Computed values

Rh_Si defect 1.6 Å beneath the Ni/Si-terminated (010) surface of NiSi, axes b < a < c | rev-vdW-DF2 (remark: this method missed its lab check on pure metals; a host atom moved far off its site) | substitution energy of Rh for Si relative to bulk Rh and bulk Si 0.68 eV | energy of the impurity at this site relative to the same kind of site 5.0 Å deep (negative means more stable here) -1.24 eV
an extra Mo atom in amorphous GeSe2, charge 0, mean over cells | DFT-r2SCAN (remark: a learned potential made the glass; an electronic state is unsure) | E_strain(TS) of the amorphous host, migration 4.92 eV
ZrSi2 (Cmcm), Sb on Zr's site | optB86b-vdW on r²SCAN geometries (remark: not checked against measurements) | dissolution energy of Sb with elemental bulk Sb and Zr as reference states 5.06 eV
CH on the Al/Co-terminated (110) surface of CoAl at an initial Al(CH3) coverage of 7.7 nm⁻², 0.91 nm² cell | rev-vdW-DF2 (remark: this method missed its lab check on clean surfaces) | ΔE_form (ref. CH4(g) and H2(g)) 1.62 eV | change in adsorption energy relative to the clean surface (positive = weaker binding) 0.74 eV
CH3CHCH2* ⟶ CH2CHCH2* + H* on a 5.1 nm⁻² Cl-precovered, Si-terminated IrSi(011) surface (b < a < c), 1.57 nm² cell | harmonic transition-state theory on rev-vdW-DF2 (remark: this method missed its lab check on clean surfaces' barriers; the layer rearranges into a higher form than its reference, and a lower one may exist) | 200 °C forward rate constant, log10(k/s⁻¹) 9.4 | 300 °C forward rate constant, log10(k/s⁻¹) 10.1 | 400 °C forward rate constant, log10(k/s⁻¹) 10.5 | common logarithm of the rate constant of the back reaction in s⁻¹ per site, at 300 °C and unit coverages 9.1
amorphous Ga-Zn oxide (Ga:Zn = 1:5), O atom (bonded to 4 Zn; 3.00 Å from the defect) at an O vacancy (charge 0; the missing O was bonded to 1 Ga and 2 Zn; nearest metals Ga at 1.5 Å, Zn at 1.5 Å, Zn at 1.8 Å, Ga at 3.1 Å and Zn at 3.2 Å) | DFT-r2SCAN (remark: not checked against measurements; a learned potential made the glass; with the core hole its sign may differ) | initial-state ΔBE(O 1s) vs. the O mean in the defect-free film -0.05 eV | initial-state chemical shift of the O 1s XPS binding energy from the same atom's defect-free value 0.07 eV
cubic ZnS, point defect Ru_i | r²SCAN with HSE06 band edges (remark: a lower state may be missing; such peaks were too low in GaN) | emission peak energy for radiative electron capture in charge state +2 1.52 eV
hydroxyl-terminated hexagonal La2O3(0001) with a surface OH density of 10.0 nm⁻², Cl atom (bonded to 3 La of the surface; accepting an H bond from O) of reacted SiHCl3 (split into Cl2HSi (on O) and Cl (on La)), coverage 0.83 per nm² | r²SCAN ΔSCF on r²SCAN+rVV10 geometries (remark: not checked against measurements; one of several forms of this termination; the surface is metastable, as it has a lower form; other products may be lower; a little less sure, as it converged slowly) | Cl 2p3/2 binding energy shift relative to Cl bonded to Si in gas-phase SiHCl3 -4.93 eV | final-state term of ΔBE(Cl 2p3/2) vs. gas-phase SiHCl3 (reference Cl bonded to Si) -1.67 eV